Simulation summary

formula & symmetry & system & functional & remark & result \\
\hline
Pd₄Sr₂P₃ & I4̄m2 & Te-for-P substitution (Te_P) (4-fold site), sublattice concentration 1/15 & BEEF-vdW & - & DOS within ~0.4 eV of EF 0.403 states/eV per atom \\
Co₂CaAs₂ & I4/mmm & neutral Co vacancy defect (Vac_Co), simulation box of 25 atoms & DFT-PBEsol & - & DOS within ~0.4 eV of EF 0.693 states/eV per atom; electron spin polarization in an energy window around EF 5.21 %; total magnetization of the cell 4.364 μB; maximum spin magnetic moment on a single atom 0.646 μB \\
PbMgKCs & P2₁/m & - & DFT-PBEsol & - & bulk elastic modulus 11 GPa \\
SnPb₃Se₄(100) surface & I4/mmm & film thickness 6.1 Å & DFT-PBEsol & - & CBM depth below vacuum 3.2 eV \\
MnSrSi & - & (100) surface slab, ~10 Å thick, indexed on the ordered crystal's axes & HSE12 & - & total magnetic moment per atom 1.1 μB/atom \\
ordered Mg₀.₅Zn₁.₅Rh(010) surface & P2₁/m & film thickness 8.1 Å & AM05 & - & DOS within ~0.2 eV of EF 0.462 states/eV per atom \\
SrPb2Te3 & P-3m1 & (11-20) surface, 4.6 Å film & SevenNet-l3i5 (machine-learned potential) & - & specific surface energy 0.2 J m-2 \\
Al₃AgTa₂ & P6₃/mmc & - & EAM (force field) & doubtful: it relaxed to a cell whose proportions differ from the given one's by over 8%; without LO-TO splitting & highest optical phonon frequency at Γ 415 cm^-1 \\
Ga₄CuCo₅(110) surface & P4/mmm & film thickness 6.0 Å & DFT-PBEsol & - & DOS within ~0.2 eV of EF 1.143 states/eV per atom; electron spin polarization in an energy window around EF -55.90 %; maximum spin magnetic moment on a single atom 1.157 μB \\
CdGeO₃(001) surface & C2/c & film thickness 10.5 Å & MACE-MPA-0 (machine-learned potential) & - & specific surface energy 0.7 J m-2 \\
Ni₂VSi₃ & R3m & - & OFR2 & - & DOS within ~0.4 eV of EF 0.521 states/eV per atom \\
ZnCuLaMg & F4̄3m & neutral Cu-on-Mg antisite defect (Cu_Mg), simulation box of 32 atoms & hybrid DFT (HSE06) & - & DOS within ~0.4 eV of EF 0.466 states/eV per atom \\
GaZr₂Hf₂Si & C2 & - & r2SCAN+SOC & - & DOS within ~0.4 eV of EF 0.739 states/eV per atom; enthalpy of mixing ΔH_mix from the I422 end members Zr₄GaSi and Hf₄GaSi 4.814 meV atom⁻¹ \\
rhombohedral BaBiO3 & R-3 & - & hybrid DFT (HSE06) & - & calculated smallest valence-to-conduction band gap at the same k-point 1.839 eV \\
Cu₂TiHfGe₄ & P4mm & neutral Ti vacancy defect (Vac_Ti), simulation box of 32 atoms & DFT-PBEsol & - & DOS within ~0.4 eV of EF 0.413 states/eV per atom \\
SnGe2Si13 & Cm & neutral Ge vacancy (next to 1 Ge and 3 Si), 32-atom cell & DFT-PBEsol & doubtful: the cell, or its vacuum, may be too small for this result & calculated E_LUMO − E_HOMO 0.112 eV \\